First-principles data

Task: estimate the DFT-r2SCAN result for InAl2BN4 [Cm].
Answer: average electron effective mass 0.29 m0

Q: What does HSE06+D3 give for triclinic C14H12Cl6Si2 [P-1]?
A: The theoretical bandgap is 5.21 eV.